First-principles data

At the r2SCAN meta-GGA level, Mo substituting for P in silver tetrathiophosphate (Ag3PS4) (Pmn21, #31) (sublattice concentration 1/4) shows a total spin magnetic moment of the cell of 1 μ_B and a maximum local spin moment of 0.631 μ_B.
According to r2SCAN+rVV10, a neutral Cs vacancy (5-fold site) in Cs2BeO2 (C2/m) (30-atom cell) has a total spin magnetic moment of the cell of 1 μ_B and a maximum local spin moment of 0.249 μ_B.
According to r2SCAN meta-GGA, a neutral B vacancy in MgB2C2 (Pnnm, #58) (periodic cell with 60 atoms) has a total spin magnetic moment of the cell of 1 μ_B and a maximum local spin moment of 0.234 μ_B.
At the r2SCAN meta-GGA level, a neutral H interstitial in InAl3PAs3 (P3m1) (48-atom cell) shows a total spin magnetic moment of the cell of 1 μ_B and a maximum local spin moment of 0.077 μ_B.
According to r2SCAN meta-GGA, Si substituting for P in Al8PAs7 (R3) (1 in 4) (remark: doubtful: the k-mesh, or the interpolation on it, may be too coarse) has a total spin magnetic moment of the cell of 0.250 μ_B and a maximum local spin moment of 0.046 μ_B.
According to AM05, neutral interstitial N in Ga6InN7 (R3, #146) (periodic cell with 28 atoms) has a total spin magnetic moment of the cell of 1 μ_B and a maximum local spin moment of 0.354 μ_B.
At the r2SCAN+D3(BJ) level, a neutral P vacancy (site 5 of 5) in Al4In2P5As (P3m1, #156) (periodic cell with 48 atoms) (remark: doubtful: the moment doesn't fit the electron count, so bands are partly filled on this k-mesh) shows a total spin magnetic moment of the cell of 0.556 μ_B and a maximum local spin moment of 0.052 μ_B.
At the r2SCAN+D3(BJ)-ATM level, In substituting for Sr in Sr6GeO8 (Fm-3m, #225) (8.33% In substitution) (remark: doubtful) shows a total spin magnetic moment of the cell of 0.111 μ_B and a maximum local spin moment of 0.027 μ_B.
According to WC, Co substituting for Zr in c-zirconium(IV) nitride (sublattice concentration 1/12) (remark: doubtful: the moment doesn't fit the electron count, so bands are partly filled on this k-mesh) has a total spin magnetic moment of the cell of 0.818 μ_B and a maximum local spin moment of 0.579 μ_B.
According to DFT-LDA, Zn substituting for Al in a sheet of aluminium chloride (AlCl3) (sublattice concentration 1/8) has a total spin magnetic moment of the cell of 1 μ_B and a maximum local spin moment of 0.111 μ_B.
According to DFT (PBEsol), Ga substituting for vanadium in scheelite-type scandium vanadate (sublattice concentration 1/8) has a total spin magnetic moment of the cell of 2 μ_B and a maximum local spin moment of 0.252 μ_B.
According to DD-RSH-CAM, a neutral Ba vacancy in VBa2N3 (Cmcm, #63) (periodic cell with 36 atoms) has a total spin magnetic moment of the cell of 2 μ_B and a maximum local spin moment of 0.441 μ_B.